formula  space group  system  method  remark  result
ZrSSe-on-SnSe₂ bilayer, AbC BcA stacked, with the ZrSSe layer ordered S-Zr-Se upward  -  bottom-up stacking notation, uppercase anions, strained into a commensurate 1×1 cell  rev-vdW-DF2 with spin-orbit coupling  not checked against measurements  valence-band maximum (VBM) at Γ vs. vacuum above the slab -5.907 eV; proportion of the valence-band-edge state localised in layer 1 from the bottom 94 %; proportion of the valence-band-edge state localised in layer 2 from the bottom 6 %; CB edge position (M point) vs. top vacuum level -5.515 eV; proportion of the conduction-band-edge state localised in layer 1 from the bottom 54 %; proportion of the conduction-band-edge state localised in layer 2 from the bottom 46 %
OH-terminated amorphous InGaZnO₄ (6.9 OH nm⁻²)  -  band of the bend of OH bonded to Hf and In (the lower in wavenumber of 2 such; one mode per cell) at the reacting site after the step O-HfCl3* + H2O → O-HfCl2(OH)* + HCl (earlier: HfCl4 binds at O-H and loses Cl as HCl), in-plane cell area of 1.2 nm²  r²SCAN+rVV10  such values missed their lab check in r2SCAN+rVV10; one small patch, and a learned potential made the glass; other bonds also changed, which the equation doesn't show; the product may have lower forms; less sure, as it couples to atoms that were held  harmonic wavenumber 452 cm⁻¹
elementary step HCOOH* → COOH* + H* over Ru(10-15) in the presence of 1.8 adsorbed PhEt molecules per nm²  -  1.69 nm² cell, PhEt: ethylbenzene  r²SCAN+rVV10//rev-vdW-DF2  the same calculation in rev-vdW-DF2 missed its lab check on clean surfaces' barriers; the clean surface was searched harder than the layer; the saddle is mainly another motion than the bond's breaking; the clean surface's cell may differ in width; the clean surface's value is doubtful  difference in gas-referenced transition-state energy between the covered and clean surfaces (covered − clean) 0.11 eV
the reaction Si3H8* → SiH3SiH2SiH2* + H* on Ni/Si-terminated NiSi(111) precovered with 1.9 acac per nm²  -  1.54 nm² cell, acac: acetylacetonate  r²SCAN+rVV10//rev-vdW-DF2  the same calculation in rev-vdW-DF2 missed its lab check on clean surfaces' barriers; the clean surface's cell may differ in width; it binds differently on the clean surface  difference in gas-referenced transition-state energy between the covered and clean surfaces (covered − clean) 0.61 eV
SiI₃CH₃/Ti₅Si₃(0001) with mixed Si/Ti termination  -  -  detailed balance with unit sticking on r²SCAN+rVV10//rev-vdW-DF2  the same calculation in rev-vdW-DF2 missed its lab check on binding energies; run without spin, with rev-vdW-DF2's change with spin added; the program warned about an electronic state; some starts fell apart, so it may be short-lived  log10 of the desorption rate constant in s⁻¹ at 200 °C -1.1; log10 of the desorption rate constant in s⁻¹ at 300 °C 2.1; log10 of the desorption rate constant in s⁻¹ at 400 °C 4.3
baddeleyite (zirconium oxide)  -  nearest-neighbor Si_Zr–Si_Zr pair, charge -1, spin 1/2, about C1 symmetry, nucleus: Zr with 7 O at 2.08 to 2.46 Å, with the most spin  HSE  hardly checked against measurements for such a metal; this charge is never the stable one; the orbital term is left out, and may be large; the isotropic part lacks core polarization  Zr-91 spin-dipolar hyperfine constant A_dip (A∥ = A_iso + 2A_dip) -10.6 MHz
the reaction Si3H8* → SiH3SiH2SiH2* + H* on Si-terminated C54-TiSi2(111) precovered with 5.9 I per nm²  -  1.36 nm² cell  RPBE//rev-vdW-DF2  the layer has a lower arrangement that the search missed; the layer rearranges into a higher form than its reference, and a lower one may exist; it binds differently on the clean surface  difference in gas-referenced transition-state energy between the covered and clean surfaces (covered − clean) 1.01 eV
Ge(110) surface covered with adsorbed chlorine  -  reaction SiH3(g) + Cl* → SiH3Cl(g) (abstraction by a radical) at a surface Ge atom, A = 1.36 nm² per surface cell  rev-vdW-DF2//r²SCAN+rVV10  r2SCAN+rVV10 missed its lab check on barriers; includes the strain of a crowded layer; no saddle was found  effective energy barrier including the desorption step (largest climb from any state to any later state) 0.36 eV
the gas-phase dissociation V(O)Et3⁺ (rearranged) → VEt3⁺ (rearranged) + O  -  -  ωB97M-V//ωB97X-D3(BJ)  not checked against measurements  dissociation energy (T = 0 K) 6.34 eV
copper (Cu)  Fm-3m, no. 225  ordered alloy with Pd substituting for 1 of 16 Cu atoms, neutral Cu₁₅Pd cell with Im-3m symmetry, [110] tension, lateral contraction and shears free to relax  RPBE  -  true tensile stress σ at ε = 10% 3.93 GPa
monoclinic hafnium dioxide  P2₁/c, no. 14  nearest-neighbor La_Hf–Nb_Hf pair, charge +1, spin 1/2, about C1 symmetry, nucleus: O with 1 O at 2.09 Å and 4 Hf at 2.20 to 2.50 Å, with the most spin  PBEsol on HSE06 geometries  -  Fermi contact hyperfine coupling a_iso of ¹⁷O -52.0 MHz; uniaxial hyperfine constant b of the oxygen-17 nucleus (A∥ = a + 2b) -64.5 MHz; e²qQ/h for ¹⁷O -5.76 MHz; atomic spin population (Voronoi partitioning) 0.409 electrons
reaction Hf(MeCp)2(NH2)* + H* → Hf(MeCp)(NH2)* + MeCpH* on Hf/N-terminated HfN(100)  -  MeCpH: 1-methylcyclopentadiene  harmonic transition-state theory on rev-vdW-DF2  this method missed its lab check on barriers; the saddle is only one stage's, and another may be higher; DFT didn't follow the whole path  log10 of the forward rate constant in site⁻¹ s⁻¹ at 200 °C and unit coverages 0.8; log10 of the forward rate constant in site⁻¹ s⁻¹ at 300 °C and unit coverages 3.0; log10 of the forward rate constant in site⁻¹ s⁻¹ at 400 °C and unit coverages 4.5; 300 °C reverse rate constant per site at unit coverages, log10(k/s⁻¹) 3.8